With r²SCAN+rVV10, we obtain for the band of the bend of OH bonded to Si (mixed with the Si-O stretch of OH bonded to Si; motion of the slab's own bonds; 4 modes per cell) at the reacting site before the step O-H* + HfCp2Cl2 → O-Hf(C5H5)2Cl* + HCl on alpha-cristobalite SiO2 (101) surface carrying 4.9 × 10¹⁴ single silanols/cm² (1.6 nm² surface cell) (remark: not checked against measurements) an IR band intensity per simulation cell (electric field along the surface normal) of 6.4 km/mol.